At the r2SCAN level, As8Te3 in R-3m shows a net magnetic moment μ of 0.0 Bohr magnetons per atom. According to r²SCAN+rVV10, cubic lithium sulfide has a net magnetic moment μ of 0.0 Bohr magnetons per atom. According to r2SCAN, Ba4BiAsO in I4mm has a net magnetic moment μ of 0.0 Bohr magnetons per atom. At the r²SCAN+rVV10 level, chalcopyrite MgSnAs2 shows a net magnetic moment μ of 0.0 Bohr magnetons per atom. At the r2SCAN level, La3Co4Si4 in Immm shows a net magnetic moment μ of 0.0 Bohr magnetons per atom. At the r2SCAN level, Y3Cu2In3 in P-62m shows a net magnetic moment μ of 0.0 Bohr magnetons per atom. At the r2SCAN level, SrAg2Si2 in I4/mmm shows a net magnetic moment μ of 0.0 Bohr magnetons per atom. At the HSE06+D3 level, YBiTe3 in R3m shows a net magnetic moment μ of 0.0 Bohr magnetons per atom. According to HSE06, AgIn3P2Te2 in P-4m2 has a net magnetic moment μ of 0.0 Bohr magnetons per atom. According to r2SCAN, Tl2VF5 in P4/mmm has a net magnetic moment μ of 0.0 Bohr magnetons per atom. At the r2SCAN level, RbPd4Sb12 in Im-3 shows a net magnetic moment μ of 0.0 Bohr magnetons per atom. At the HSE06+D3 level, LiCuIn2Te4 in I-4 shows a net magnetic moment μ of 0.0 Bohr magnetons per atom.